DFT results

Q: What does r²SCAN give for the P–O complex (P_Si–O_N) in β-silicon nitride (0 charge state, on the 3-fold coordinated N site (N–Si = 1.73 Å)) (remark: such values missed their lab check)?
A: The initial-state shift in N 1s core-electron binding energy (ΔCEBE) from its perfect-crystal value, for a single atom 4.1 Å from the defect center is -0.03 eV and the initial-state shift in N 1s core-electron binding energy (ΔCEBE) from its perfect-crystal value, for a single atom 4.3 Å from the defect center is -0.15 eV.